Cs$_2$As$_4$O$_7$ (C2, No. 5) | the learned potential PET-MAD, at its own relaxed structure and not DFT's | MLIP-optimized volume: 21.21 Å³ per atom | MLIP formation energy of the MLIP-relaxed structure: -1.464 eV atom⁻¹ | energy above hull after MLIP-only relaxation: 38 meV per atom